Computed values

Q: What does r2SCAN+rVV10 give for triclinic NiC8H12S4 (P-1)?
A: The bulk modulus is 12 GPa.

Q: What does r2SCAN+rVV10 give for BaSrBiAt (R3m)?
A: The nearest neighbours (Sr–Bi) is 3.33 Å, the nearest neighbours (Ba–Bi) is 3.44 Å and the nearest neighbours (Sr–At) is 3.67 Å.

Task: estimate the r2SCAN+rVV10 result for orthorhombic GaTeF (Pnnm).
Answer: electron mass within layers 0.30 m_e, electron density of states mass 1.3 m_e, effective density of conduction states at 300 K 3.5e+19 per cm³, distance to the next conduction band 0.00 eV, hole mass 0.93 m_e and hole mass within layers 0.99 m_e

Q: What does r2SCAN+rVV10 give for hexagonal Ca3PtSn3Bi2 (P-62m)?
A: The interband ε2 (0.5 eV) is 54, the interband ε2 (0.75 eV) is 33, the interband ε2 (1 eV) is 26, the interband ε2 (1.25 eV) is 17, the interband ε2 (1.5 eV) is 13 and the interband ε2 (2 eV) is 18.

Task: estimate the DFT (r2SCAN) result for rhombohedral Mg3ZrCu4 (R-3m).
Answer: interband ε2 (3 eV) 9.7 and interband ε2 (5 eV) 8.0

Task: estimate the r2SCAN+rVV10 result for monoclinic La3Ge3Cl2 (C2/m).
Answer: interband ε2 (0.5 eV) 17, interband ε2 (0.75 eV) 11, interband ε2 (1 eV) 9.8, interband ε2 (1.25 eV) 7.4, interband ε2 (1.5 eV) 6.9 and interband ε2 (2 eV) 9.5

Task: estimate the DFT (r2SCAN) result for orthorhombic La3NdO4Se3 (Amm2).
Answer: energy of formation -3.10 eV/atom

Task: estimate the DFT (r2SCAN) result for tetragonal Mg2In9Bi (P4/mmm).
Answer: states at Fermi level with spin-orbit coupling 0.42 per eV per atom

Q: What does DFT (r2SCAN) give for monoclinic ordered Ba0.5Sr0.25Ca0.25O (P2/m)?
A: The shear modulus is 47.1 GPa, the Young's modulus is 120 GPa, the Poisson ratio is 0.27, the density is 5.30 g/cm³, the hydrostatic bulk modulus is 86.0 GPa and the universal anisotropy index is 0.04.

Task: estimate the DFT (r2SCAN) result for monoclinic Sc6InP2S3 (C2/m).
Answer: mean Bader basin volume (Sc) 11.1 Å³, mean Bader basin volume (In) 31.7 Å³, mean Bader basin volume (P) 27.5 Å³ and mean Bader basin volume (S) 26.0 Å³

Q: What does DFT (r2SCAN) give for orthorhombic TiAlGe (Cmcm)?
A: The interband ε2 (0.5 eV) is 35, the interband ε2 (0.75 eV) is 25, the interband ε2 (1 eV) is 21, the interband ε2 (1.25 eV) is 22, the interband ε2 (1.5 eV) is 24 and the interband ε2 (2 eV) is 26.

Task: estimate the r2SCAN+rVV10 result for orthorhombic C22H26O6S (Amm2).
Answer: mean Bader charge (C) 0.00 e, mean Bader charge (H) 0.18 e, mean Bader charge (O) -1.23 e and mean Bader charge (S) 2.66 e